Simulation summary

AgCu2Pt (P4/mmm); EAM (force field) (remark: doubtful: it relaxed to a cell whose proportions differ from the given one's by over 8%); lowest optical phonon at the zone centre (negative if imaginary) 81.32 cm⁻¹
MgPbS3Sn (P3m1); PET-OMat-S (machine-learned potential); lowest optical phonon at the zone centre (negative if imaginary) 49.39 cm⁻¹
Al4Co5Ga (P4/mmm); PET-OMat-S (machine-learned potential); lowest optical phonon at the zone centre (negative if imaginary) 97.46 cm⁻¹
Ga4SeS3 (C2/m); PET-OMat-S+D3(BJ) (machine-learned potential); lowest optical phonon at the zone centre (negative if imaginary) 48.88 cm⁻¹
CrPd8 (I4/mmm); DFT (PBEsol) (remark: not the ground state); lowest optical phonon at the zone centre (negative if imaginary) 114.5 cm⁻¹
HfCo4As2 (P42/mnm); PET-OMat-S (machine-learned potential); lowest optical phonon at the zone centre (negative if imaginary) 65.55 cm⁻¹
AgCu2 (P3_112); EAM (force field); lowest optical phonon at the zone centre (negative if imaginary) 69.49 cm⁻¹
CoSnTi4 (P4/mcc); PET-OMat-S (machine-learned potential); lowest optical phonon at the zone centre (negative if imaginary) 66.88 cm⁻¹
Ti2MoGa2 (P4/mbm); DFT (PBEsol); lowest optical phonon at the zone centre (negative if imaginary) 75.86 cm⁻¹
AgAl3NiPt (P3m1); DFT (PBEsol); lowest optical phonon at the zone centre (negative if imaginary) 54.00 cm⁻¹
GaSbSr (Pnma); PET-OMAD-S (machine-learned potential); lowest optical phonon at the zone centre (negative if imaginary) 30.12 cm⁻¹
Cd2Hg2SSe3 (P3m1); MACE-MPA-0 (machine-learned potential); lowest optical phonon at the zone centre (negative if imaginary) 20.99 cm⁻¹
Cu4NiPt4 (I4/mmm); EAM (force field); lowest optical phonon at the zone centre (negative if imaginary) 84.44 cm⁻¹
ClCsHRb (R3m); SevenNet-l3i5 (machine-learned potential); lowest optical phonon at the zone centre (negative if imaginary) 46.18 cm⁻¹
Lu2O7Zr2 (C2/m); DFT (PBEsol); lowest optical phonon at the zone centre (negative if imaginary) 59.81 cm⁻¹
SSiTe (P2_1/c); PET-OMAD-S+D3(BJ) (machine-learned potential); lowest optical phonon at the zone centre (negative if imaginary) 46.41 cm⁻¹